Calculated properties

| Compound | Space group | Case | Method | Remark | net spin magnetization summed over all Au sites [electrons] | net spin magnetization summed over all Mn sites [electrons] | net spin magnetization summed over all Si sites [electrons] |
|---|---|---|---|---|---|---|---|
| diamond cubic Si | Fd-3m | Au on Si's site next to interstitial Mn, charge +1, spin 3/2, about C3v symmetry | r²SCAN on HSE06 geometries | may be spin-contaminated; sensitive to the k-mesh | -0.21 | 3.73 | -0.53 |